{"compound": "As1 Cs3 S3", "space_group": "R3m", "method": "DFT (PBEsol)", "electron effective mass [m_e]": 0.56}
{"compound": "Cs2TiBr5I", "space_group": "I4mm", "method": "r2SCAN+rVV10", "remark": "doubtful", "electron effective mass [m_e]": 1.97}
{"compound": "SrAu2GeS2Se2", "space_group": "C2", "method": "HSE06 hybrid DFT", "electron effective mass [m_e]": 0.33}
{"compound": "Cu2 In1 O4 Y1", "space_group": "R-3m", "system": "1:1 superlattice", "method": "SG4", "electron effective mass [m_e]": 0.48}
{"compound": "Al1 Na1 S2", "space_group": "I-42d", "method": "r2SCAN meta-GGA", "electron effective mass [m_e]": 0.30}
{"compound": "Bi1 F1 O3 S1", "space_group": "P2_1/m", "method": "DFT (PBEsol)", "electron effective mass [m_e]": 0.68}
{"compound": "Cl2 Cs1 Hf1 I4 Rb1", "space_group": "Cm", "method": "DFT-LDA", "remark": "doubtful", "electron effective mass [m_e]": 0.93}
{"compound": "Ga2 In3 P7 Tl2", "space_group": "R3m", "method": "r2SCAN meta-GGA", "electron effective mass [m_e]": 0.04}
{"compound": "Al7 As3 P4", "space_group": "R3m", "method": "r2SCAN meta-GGA", "electron effective mass [m_e]": 0.32}
{"compound": "RbInBr3", "space_group": "Imm2", "method": "PBEsol+D3", "electron effective mass [m_e]": 1.18}
{"compound": "Cd2 Mg3 O6 Zn1", "space_group": "P1", "method": "HSE06 hybrid DFT", "electron effective mass [m_e]": 0.30}
{"compound": "Cd1 K1 Li1 Te2", "space_group": "I-4m2", "method": "DFT-LDA", "electron effective mass [m_e]": 0.14}